DFT results

gaseous RhCp(NCMe) (name: (acetonitrile)(cyclopentadienyl)rhodium) was studied in ωB97M-V//ωB97X-D3(BJ), where its Rh 4d contribution to the orbital occupied by the extra electron at the optimized anion geometry equals 59 %, its C 2p contribution to the orbital occupied by the extra electron at the optimized anion geometry equals 32 %, its N 2p contribution to the orbital occupied by the extra electron at the optimized anion geometry equals 7 % and its r_rms (added-electron orbital, anion at its optimized geometry) equals 1.8 Å.